First-principles data

formula  symmetry  case  method  density of states within about 0.4 eV of the Fermi level [states/eV per atom]
tetragonal Ba3Mg2Zn  #123  -  rev-vdW-DF2  0.942
δ-Al3Ni2  -  lead substituting for nickel (Pb_Ni), on 1 of 12 sublattice sites  r2SCAN  0.212